Q: What does PBE give for Ti7Rh (space group C2/m)?
A: The magnetic moment is 0.00 μ_B/atom.

Task: estimate the r2SCAN result for Ba5Au6P6 (space group P-31m).
Answer: magnetic moment 0.00 μ_B/atom

Task: estimate the r2SCAN result for LaNi3CuZn (space group P-6m2).
Answer: magnetic moment 0.00 μ_B/atom

Task: estimate the r2SCAN result for Rb2PdF6 (space group P63mc).
Answer: magnetic moment 0.00 μ_B/atom

Q: What does r2SCAN+rVV10 give for BiInO3 (bismuth indate) (space group R-3)?
A: The magnetic moment is 0.00 μ_B/atom.

Task: estimate the r2SCAN result for Cs2RhH5 (space group P42nm).
Answer: magnetic moment 0.00 μ_B/atom

Q: What does r2SCAN+U give for SrMnO2 (space group P63mc)?
A: The magnetic moment is 0.00 μ_B/atom.

Task: estimate the PBE result for MoPt2Si3 (space group Pmc21).
Answer: magnetic moment 0.00 μ_B/atom

Task: estimate the r2SCAN result for Fe2Ir (space group I41/amd).
Answer: magnetic moment 0.00 μ_B/atom

Q: What does r2SCAN+D4 give for HfONH (space group P-421m)?
A: The magnetic moment is 0.00 μ_B/atom.

Q: What does PBEsol give for Na2CuAs (space group Cmcm)?
A: The magnetic moment is 0.00 μ_B/atom.

Q: What does r2SCAN give for Ti3Ir2Si3 (space group Cmcm)?
A: The magnetic moment is 0.00 μ_B/atom.